Zr2Hf3Ir [R-3m] | mBEEF | volume: 21 Å³/atom